## aqueous conversion of [Ru(OH)5(H2O)]⁻ (octahedral, triplet) to [Ru(OH)5]⁻ (trigonal bipyramidal, singlet), mass-balanced with liquid-phase water
r2SCAN-D4/SMD//B3LYP-D4 with no outer waters results
remark: not checked against measurements
standard Gibbs energy change at 25 °C: 32.0 kJ/mol

## aqueous conversion of [Si(C2H2O3)(OH)2(H2O)] (trigonal bipyramidal, singlet, ligand bound by 1 alcohol O and 1 carboxyl O) to [Si(C2H3O3)(OH)3] (tetrahedral, singlet, ligand bound by 1 alcohol O, protonated at carboxyl O), balanced by liquid water; ligand, in any protonation state: glycolate
ωB97M-V/SMD//B3LYP-D4 with no outer waters results
remark: not checked against measurements
standard Gibbs energy change at 25 °C: -13.3 kJ/mol

## aqueous conversion of [Sc(C2H6O7P2)(H2O)5]⁺ (capped trigonal prismatic, singlet, ligand bound by 2 phosphoryl O, protonated at alcohol O and phosphoryl O ×2) to [Sc(C2H6O7P2)(H2O)6]⁺ (square antiprismatic, singlet, ligand bound by 2 phosphoryl O, protonated at alcohol O and phosphoryl O ×2), balanced by liquid water; ligand, in any protonation state: 1-hydroxyethane-1,1-diphosphonate
PBE0-D3(BJ)/SMD//B3LYP-D4 with no outer waters results
remark: not checked against measurements
standard Gibbs energy change at 25 °C: 11.5 kJ/mol

## aqueous conversion of [La(NO3)(H2O)7]²⁺ (square antiprismatic, singlet, ligand bound by 1 O) to [La(NO3)(H2O)6]²⁺ (dodecahedral, singlet, ligand bound by 2 O), balanced by liquid water; ligand, in any protonation state: nitrate
r2SCAN-D4/SMD//B3LYP-D4 with no outer waters results
remark: not checked against measurements
standard Gibbs energy change at 25 °C: -5.3 kJ/mol

## the aqueous conversion of [VO(O2)(H2O)4]⁺ (distorted pentagonal bipyramidal, singlet, ligand bound by 2 O) to [VO(O2)(H2O)3]⁺ (pentagonal pyramidal, singlet, ligand bound by 2 O), balanced by liquid water; ligand, in any protonation state: peroxide
r2SCAN-D4/SMD//B3LYP-D4 with no outer waters results
remark: not checked against measurements
standard Gibbs energy change at 25 °C: 19.7 kJ/mol

## aqueous conversion of [Co(C2H4NO2)(H2O)4]⁺ (octahedral, quartet, ligand bound by 1 amine N and 1 carboxyl O) to [Co(C2H4NO2)(H2O)3]⁺ (trigonal bipyramidal, quartet, ligand bound by 1 amine N and 1 carboxyl O), balanced by liquid water; ligand, in any protonation state: glycinate
ωB97M-V/SMD//B3LYP-D4 with no outer waters results
remark: not checked against measurements
standard Gibbs energy change at 25 °C: 18.1 kJ/mol

## the aqueous conversion of [Hf(CO3)(OH)2(H2O)3] (pentagonal bipyramidal, singlet, ligand bound by 2 O) to [Hf(HCO3)(OH)3(H2O)2] (octahedral, singlet, ligand bound by 1 O, protonated at O), balanced by liquid water; ligand, in any protonation state: carbonate
ωB97M-V/SMD//B3LYP-D4 with no outer waters results
remark: not checked against measurements
standard Gibbs energy change at 25 °C: -0.9 kJ/mol

## aqueous conversion of [Sn(C3H4N2)(OH)(H2O)2]⁺ (distorted seesaw, singlet, ligand bound by 1 ring N, protonated at ring N) to [Sn(C3H4N2)(OH)(H2O)]⁺ (trigonal pyramidal, singlet, ligand bound by 1 ring N, protonated at ring N), balanced by liquid water; ligand, in any protonation state: pyrazole
PBE0-D3(BJ)/SMD//B3LYP-D4 with no outer waters results
remark: not checked against measurements
standard Gibbs energy change at 25 °C: -5.1 kJ/mol

## aqueous conversion of [Cu(C2H6O7P2)(H2O)3] (square pyramidal, doublet, ligand bound by 2 phosphoryl O, protonated at alcohol O and phosphoryl O ×2) to [Cu(C2H6O7P2)(H2O)4] (square pyramidal, doublet, ligand bound by 1 phosphoryl O, protonated at alcohol O and phosphoryl O ×2), balanced by liquid water; ligand, in any protonation state: 1-hydroxyethane-1,1-diphosphonate
LC-ωPBE-D3(BJ)/SMD//B3LYP-D4 with no outer waters results
remark: not checked against measurements
standard Gibbs energy change at 25 °C: 17.1 kJ/mol

## aqueous conversion of [In(NH2OH)(H2O)5]³⁺ (octahedral, singlet, ligand bound by 1 O on N, protonated at amine N) to [In(NH2OH)(H2O)6]³⁺ (capped octahedral, singlet, ligand bound by 1 O on N, protonated at amine N), balanced by liquid water; ligand, in any protonation state: hydroxylamine
ωB97M-V/SMD//B3LYP-D4 with no outer waters results
remark: not checked against measurements
standard Gibbs energy change at 25 °C: 10.5 kJ/mol

## aqueous conversion of [Sb(H2SiO4)(OH)2(H2O)]⁻ (seesaw, singlet, ligand bound by 1 O, protonated at O ×2) to [Sb(H3SiO4)(OH)3]⁻ (seesaw, singlet, ligand bound by 1 O, protonated at O ×3), balanced by liquid water; ligand, in any protonation state: silicate
ωB97M-V/SMD//B3LYP-D4 with no outer waters results
remark: not checked against measurements
standard Gibbs energy change at 25 °C: -8.3 kJ/mol

## the aqueous conversion of [Sb(C2O4)(OH)2]⁻ (seesaw, singlet, ligand bound by 2 carboxyl O) to [Sb(C2O4)(OH)2(H2O)]⁻ (square pyramidal, singlet, ligand bound by 2 carboxyl O), balanced by liquid water; ligand, in any protonation state: oxalate
r2SCAN-D4/SMD//B3LYP-D4 with no outer waters results
remark: not checked against measurements
standard Gibbs energy change at 25 °C: 13.7 kJ/mol

## the aqueous conversion of [Sc(C5H7O2)(H2O)5]²⁺ (capped trigonal prismatic, singlet, ligand bound by 2 carbonyl O) to [Sc(C5H7O2)(H2O)6]²⁺ (square antiprismatic, singlet, ligand bound by 2 carbonyl O), balanced by liquid water; ligand, in any protonation state: acetylacetonate
ωB97M-V/SMD//B3LYP-D4 with 12 explicit outer waters and a learned potential's vibrations results
remark: not checked against measurements; unsure by about 10 kJ/mol
standard Gibbs energy change at 25 °C: 7.0 kJ/mol

## aqueous conversion of [Ta(C6H4O2)2(OH)(H2O)2] (pentagonal bipyramidal, singlet, ligand bound by 4 phenolic O) to [Ta(C6H4O2)(C6H5O2)(OH)2(H2O)2] (pentagonal bipyramidal, singlet, ligand bound by 3 phenolic O, protonated at phenolic O), balanced by liquid water; ligand, in any protonation state: catecholate
LC-ωPBE-D3(BJ)/SMD//B3LYP-D4 with no outer waters results
remark: not checked against measurements
standard Gibbs energy change at 25 °C: 16.8 kJ/mol

## aqueous conversion of [Hf(C2H3O2)(OH)3(H2O)2] (distorted octahedral, singlet, ligand bound by 1 carboxyl O) to [Hf(C2H3O2)(OH)3(H2O)2] (pentagonal bipyramidal, singlet, ligand bound by 2 carboxyl O), ligand, in any protonation state: acetate
ωB97M-V/SMD//B3LYP-D4 with no outer waters results
remark: not checked against measurements
standard Gibbs energy change at 25 °C: 6.2 kJ/mol

## aqueous conversion of [ZnF2(H2O)4] (octahedral, singlet) to [ZnF2(H2O)2] (tetrahedral, singlet), mass-balanced with liquid-phase water
ωB97M-V/SMD//B3LYP-D4 with no outer waters results
remark: not checked against measurements
standard Gibbs energy change at 25 °C: -6.1 kJ/mol

## aqueous-phase transformation of octahedral [AlCl(OH)(H2O)4]⁺ (S = 0) into trigonal bipyramidal [AlCl(OH)(H2O)3]⁺ (S = 0), mass-balanced with liquid-phase water
LC-ωPBE-D3(BJ)/SMD//B3LYP-D4 with no outer waters results
remark: not checked against measurements
standard Gibbs energy change at 25 °C: 8.6 kJ/mol

## aqueous conversion of [Cd(NO3)(H2O)5]⁺ (distorted pentagonal bipyramidal, singlet, ligand bound by 2 O) to [Cd(NO3)(H2O)5]⁺ (octahedral, singlet, ligand bound by 1 O), ligand, in any protonation state: nitrate
PBE0-D3(BJ)/SMD//B3LYP-D4 with no outer waters results
remark: not checked against measurements
standard Gibbs energy change at 25 °C: 3.5 kJ/mol

## aqueous conversion of [In(C2O4)(H2O)4]⁺ (octahedral, singlet, ligand bound by 2 carboxyl O) to [In(C2O4)(H2O)5]⁺ (capped trigonal prismatic, singlet, ligand bound by 2 carboxyl O), balanced by liquid water; ligand, in any protonation state: oxalate
LC-ωPBE-D3(BJ)/SMD//B3LYP-D4 with no outer waters results
remark: not checked against measurements
standard Gibbs energy change at 25 °C: 17.0 kJ/mol

## the aqueous conversion of [Cu(C6H4N3)(H2O)] (linear, singlet, ligand bound by 1 ring N) to [Cu(C6H5N3)(OH)] (linear, singlet, ligand bound by 1 ring N, protonated at ring N), balanced by liquid water; ligand, in any protonation state: benzotriazole
PBE0-D3(BJ)/SMD//B3LYP-D4 with no outer waters results
remark: not checked against measurements
standard Gibbs energy change at 25 °C: 9.2 kJ/mol

## aqueous conversion of [Co(C2H6O7P2)(H2O)4] (octahedral, quartet, ligand bound by 2 phosphoryl O, protonated at alcohol O and phosphoryl O ×2) to [Co(C2H6O7P2)(H2O)5] (octahedral, quartet, ligand bound by 1 phosphoryl O, protonated at alcohol O and phosphoryl O ×2), balanced by liquid water; ligand, in any protonation state: 1-hydroxyethane-1,1-diphosphonate
PBE0-D3(BJ)/SMD//B3LYP-D4 with no outer waters results
remark: not checked against measurements
standard Gibbs energy change at 25 °C: 6.3 kJ/mol

## aqueous conversion of [NbO(C2H3O2)(OH)3(H2O)]⁻ (distorted octahedral, singlet, ligand bound by 1 carboxyl O) to [NbO(C2H3O2)(OH)3]⁻ (octahedral, singlet, ligand bound by 2 carboxyl O), balanced by liquid water; ligand, in any protonation state: acetate
ωB97M-V/SMD//B3LYP-D4 with no outer waters results
remark: not checked against measurements
standard Gibbs energy change at 25 °C: -5.5 kJ/mol

## aqueous conversion of [Sb(NH2OH)(OH)3] (seesaw, singlet, ligand bound by 1 amine N, protonated at O on N) to [Sb(NH2O)(OH)2] (trigonal pyramidal, singlet, ligand bound by 1 O on N), balanced by liquid water; ligand, in any protonation state: hydroxylamine
ωB97M-V/SMD//B3LYP-D4 with no outer waters results
remark: not checked against measurements
standard Gibbs energy change at 25 °C: 0.2 kJ/mol

## aqueous conversion of [TiOCl3(H2O)2]⁻ (distorted octahedral, singlet) to [TiOCl3]⁻ (tetrahedral, singlet), mass-balanced with liquid-phase water
LC-ωPBE-D3(BJ)/SMD//B3LYP-D4 with no outer waters results
remark: not checked against measurements
standard Gibbs energy change at 25 °C: 0.0 kJ/mol

## aqueous conversion of [Si(C2O4)2(OH)(H2O)]⁻ (octahedral, singlet, ligand bound by 4 carboxyl O) to [Si(C2O4)2(OH)]⁻ (trigonal bipyramidal, singlet, ligand bound by 4 carboxyl O), balanced by liquid water; ligand, in any protonation state: oxalate
ωB97M-V/SMD//B3LYP-D4 with 12 explicit outer waters and a learned potential's vibrations results
remark: not checked against measurements; unsure by about 10 kJ/mol
standard Gibbs energy change at 25 °C: 18.0 kJ/mol

## the aqueous conversion of [Fe(NO3)3(H2O)2] (pentagonal bipyramidal, sextet, ligand bound by 5 O) to [Fe(NO3)3(H2O)3] (pentagonal bipyramidal, sextet, ligand bound by 4 O), balanced by liquid water; ligand, in any protonation state: nitrate
PBE0-D3(BJ)/SMD//B3LYP-D4 with no outer waters results
remark: not checked against measurements
standard Gibbs energy change at 25 °C: 16.9 kJ/mol

## aqueous conversion of [Ce(C3H3O4)(OH)(H2O)6]²⁺ (dodecahedral, singlet, ligand bound by 1 carboxyl O, protonated at carboxyl O) to [Ce(C3H3O4)(OH)(H2O)7]²⁺ (tricapped trigonal prismatic, singlet, ligand bound by 1 carboxyl O, protonated at carboxyl O), balanced by liquid water; ligand, in any protonation state: malonate
ωB97M-V/SMD//B3LYP-D4 with 12 explicit outer waters and a learned potential's vibrations results
remark: not checked against measurements; unsure by about 10 kJ/mol
standard Gibbs energy change at 25 °C: 24.0 kJ/mol

## aqueous conversion of [Mo(OH)4(H2O)2] (distorted octahedral, triplet) to [MoO(OH)2(H2O)2] (square pyramidal, singlet), mass-balanced with liquid-phase water
r2SCAN-D4/SMD//B3LYP-D4 with no outer waters results
remark: not checked against measurements
standard Gibbs energy change at 25 °C: 43.4 kJ/mol

## aqueous conversion of [Fe(C6H4O2)(OH)(H2O)3] (distorted octahedral, sextet, ligand bound by 2 phenolic O) to [Fe(C6H4O2)(OH)(H2O)2] (trigonal bipyramidal, sextet, ligand bound by 2 phenolic O), balanced by liquid water; ligand, in any protonation state: catecholate
r2SCAN-D4/SMD//B3LYP-D4 with no outer waters results
remark: not checked against measurements
standard Gibbs energy change at 25 °C: 0.2 kJ/mol

## the aqueous conversion of [Hg(NH3)2(H2O)3]²⁺ (trigonal bipyramidal, singlet) to [Hg(NH3)2(H2O)2]²⁺ (seesaw, singlet), balanced by liquid water
ωB97M-V/SMD//B3LYP-D4 with no outer waters results
remark: not checked against measurements
standard Gibbs energy change at 25 °C: -7.3 kJ/mol

## the aqueous conversion of [MoO2(C4H4O5)(H2O)2] (distorted octahedral, singlet, ligand bound by 1 alcohol O and 1 carboxyl O, protonated at carboxyl O) to [MoO2(C4H5O5)(OH)(H2O)] (octahedral, singlet, ligand bound by 1 alcohol OH and 1 carboxyl O, protonated at carboxyl O and coordinated alcohol O), balanced by liquid water; ligand, in any protonation state: L-malate
ωB97M-V/SMD//B3LYP-D4 with no outer waters results
remark: not checked against measurements
standard Gibbs energy change at 25 °C: -5.3 kJ/mol

## the aqueous conversion of [PbF(OH)(H2O)2] (seesaw, singlet) to [PbF(OH)(H2O)] (trigonal pyramidal, singlet), balanced by liquid water
ωB97M-V/SMD//B3LYP-D4 with 12 explicit outer waters and a learned potential's vibrations results
remark: not checked against measurements; unsure by about 10 kJ/mol
standard Gibbs energy change at 25 °C: 12.0 kJ/mol